Ba2AgIrO6 in I4/m
functional: r2SCAN
density: 7.71 g/cm³
energy above competing phases: 23 meV/atom
cohesive energy: 4.78 eV/atom

Ag1 Bi2 O6 V1 in P2₁, monoclinic
functional: r2SCAN
density: 7.47 g/cm³
energy above competing phases: 7 meV/atom
cohesive energy: 4.53 eV/atom

Ti3Ni3GaSi2 in P-62m
functional: r2SCAN
density: 6.21 g/cm³
energy above competing phases: 36 meV/atom
cohesive energy: 5.20 eV/atom
states at Fermi level: 0.58 per eV per atom

MnPSe₃ (manganese phosphorus triselenide) in R3̄, rhombohedral
functional: r²SCAN+rVV10
density: 4.58 g/cm³
energy above competing phases: -61 meV/atom
cohesive energy: 3.53 eV/atom

C2 Ni1 Rb2 in P3̄m1, trigonal
functional: r²SCAN+rVV10
density: 3.48 g/cm³
energy above competing phases: 124 meV/atom
cohesive energy: 4.30 eV/atom

Ba1 Co4 La1 P4 in P4/mmm, tetragonal
functional: r2SCAN
density: 6.23 g/cm³
energy above competing phases: 6 meV/atom
cohesive energy: 4.77 eV/atom
states at Fermi level: 0.46 per eV per atom

Be1 Na6 O4 in P6₃mc, hexagonal
functional: r2SCAN
density: 2.75 g/cm³
energy above competing phases: 26 meV/atom
cohesive energy: 3.63 eV/atom

Be1 Mn1 Se2 in I4̄2d, tetragonal
functional: r²SCAN+rVV10
density: 4.50 g/cm³
energy above competing phases: 39 meV/atom
cohesive energy: 4.09 eV/atom